DFT results

PtO₂N₂ (R3̄m) | r²SCAN+rVV10 | electron effective mass in the ab plane: 3.0 m_e | me* along c: 7.4 m_e
BaSrFe₄O₈ (P3̄1m) | r²SCAN+U | electron effective mass in the ab plane: 21 m_e | me* along c: 37 m_e
Rb₂YAcO₄ (P2/m) | r2SCAN | conduction-band effective mass at 10° from [101]: 0.54 m_e | b-axis electron effective mass: 0.59 m_e | conduction-band effective mass at 14° from [101̄]: 0.60 m_e
KGaSn₂F₈ (P1̄) | r2SCAN | electron effective mass m* along a direction tilted 5° from the reciprocal axis b*: 0.59 m_e | electron effective mass me* at 10° from a: 0.92 m_e | conduction-band effective mass at 16° from [101̄]: 2.4 m_e
Ca₅MnP₄ (Cm) | r2SCAN | b-axis electron effective mass: 0.84 m_e | conduction-band effective mass at 11° from [101]: 2.9 m_e | conduction-band effective mass at 32° from [101̄]: 7.7 m_e
GdIn3S6 (P21/m) | r2SCAN | conduction-band effective mass at 7° from [101̄]: 0.23 m_e | b-axis electron effective mass: 0.24 m_e | conduction-band effective mass at 5° from [101]: 0.40 m_e
CsMn4O8 (C2/m) | r²SCAN+U | b-axis electron effective mass: 1.2 m_e | electron effective mass along a: 2.6 m_e
TlYCl₆ (R3̄) | r²SCAN+rVV10 | electron effective mass in the ab plane: 1.6 m_e | me* along c: 1.3 m_e
K₃Sr₃AlP₄ (P6₃mc) | r²SCAN+rVV10 | electron effective mass in the ab plane: 0.39 m_e | me* along c: 0.43 m_e
Ba2In2Si3O10S (Pca21) | r2SCAN | b-axis electron effective mass: 0.38 m_e | electron effective mass along a: 0.51 m_e | me* along c: 0.54 m_e
CsTlSnBr6 (P312) | r²SCAN+rVV10 | electron effective mass in the ab plane: 2.3 m_e | me* along c: 1.4 m_e
KBa₃NpS₆ (R3̄c) | r²SCAN+rVV10 | electron effective mass in the ab plane: 4.4 m_e | me* along c: 4.9 m_e
Cs₃VOF₅ (I4mm) | r²SCAN+U | electron effective mass in the ab plane: 7.8 m_e | me* along c: 6.0 m_e
C₁₄H₂₀O₂S (P1) | r²SCAN+rVV10 | electron effective mass me* at 2° from a: 3.0 m_e
C₁₄H₁₀Cl₂N₂O (P1̄) | r²SCAN+rVV10 | conduction-band effective mass at 2° from [110]: 3.3 m_e | me* at 2° from the ab-plane normal: 37 m_e
NaLiWCl6 (P-31c) | r²SCAN+U | electron effective mass in the ab plane: 9.1 m_e | me* along c: 3.5 m_e
Mg₂ZnO₃ (Cc) | r2SCAN | me* at 12° from the ab-plane normal: 0.33 m_e | effective electron mass m*e (⊥ to that direction): 0.34 m_e
PmCmV₂O₈ (I4̄m2) | r2SCAN | electron effective mass in the ab plane: 1.2 m_e | me* along c: 0.92 m_e
Gd₂NBr₃ (P1̄) | r²SCAN+rVV10 | effective mass of electrons at an angle of 13° to the normal of the (100) plane: 4.5 m_e | electron effective mass at 7° from the c axis: 10 m_e | electron effective mass m* along a direction tilted 7° from the reciprocal axis b*: 20 m_e
Cs₂HgZn₂Se₄ (C2/m) | r²SCAN+rVV10 | b-axis electron effective mass: 0.26 m_e | electron effective mass at 22° from the c axis: 0.33 m_e | conduction-band effective mass at 12° from [101]: 0.48 m_e
C18H48Ge4Si (R3) | r²SCAN+rVV10 | electron effective mass in the ab plane: 0.78 m_e | me* along c: 1.4 m_e
CsNpF₈ (P4/nmm) | r2SCAN | me* along c: 43 m_e
Y2SnSe4 (C2/m) | r²SCAN+rVV10 | effective mass of electrons at an angle of 13° to the normal of the (100) plane: 0.40 m_e | b-axis electron effective mass: 0.48 m_e | electron effective mass at 13° from the c axis: 0.70 m_e
K₂AcPuSe₄ (P2/m) | r²SCAN+rVV10 | b-axis electron effective mass: 2.9 m_e | effective mass of electrons at an angle of 9° to the normal of the (100) plane: 47 m_e
YPuI6 (C2) | r²SCAN+rVV10 | b-axis electron effective mass: 15 m_e | electron effective mass m* parallel to the reciprocal axis a*: 31 m_e
In(TeO₃)Cl (P2₁/c) | r²SCAN+rVV10 | conduction-band effective mass at 9° from [101]: 0.64 m_e | effective electron mass m*e (∥ [101̄]): 0.88 m_e | b-axis electron effective mass: 5.4 m_e
Cs₂Pm₂ZrSe₆ (C2/m) | r²SCAN+rVV10 | b-axis electron effective mass: 0.38 m_e | effective mass of electrons at an angle of 19° to the normal of the (100) plane: 0.86 m_e | electron effective mass at 19° from the c axis: 1.9 m_e
monoclinic aluminium niobate | r2SCAN | b-axis electron effective mass: 1.1 m_e | electron effective mass me* at 10° from a: 1.6 m_e | me* at 10° from the ab-plane normal: 18 m_e
Ag2MnGeSe4 (Pmn21) | r²SCAN+rVV10 | electron effective mass along a: 0.18 m_e | me* along c: 0.20 m_e | b-axis electron effective mass: 0.22 m_e
HgInSeI (P3m1) | r²SCAN+rVV10 | electron effective mass in the ab plane: 0.16 m_e | me* along c: 0.13 m_e
TlCeSe₂ (R3̄m) | r²SCAN+rVV10 | electron effective mass in the ab plane: 8.1 m_e | me* along c: 23 m_e
NaAgMnTe2 (P3m1) | r²SCAN+rVV10 | electron effective mass in the ab plane: 1.1 m_e | me* along c: 14 m_e